Simulation summary

We ran rev-vdW-DF2 on an ordered monolayer of the phosphonic acid C11H25O3P (R-PO(OH)2 → RPO3H* + ½ H2, R = undecyl) on pristine Ru(0001) (Γ = 3.97 molecules nm⁻², 1/cell) (remark: this kind of calculation missed its lab check) and found that its d_SAM (top uncoated-surface atom to top adsorbate atom, excl. H) is 13.4 angstrom. We ran rev-vdW-DF2 on an ordered monolayer of the amine C4H11N (R-NH2 → RNH2*, R = butyl) on clean monoclinic HfO₂(-111) (Γ = 2.29 molecules nm⁻², 1/cell) (remark: this kind of calculation missed its lab check) and found that its d_SAM (top uncoated-surface atom to top adsorbate atom, excl. H) is 3.0 angstrom.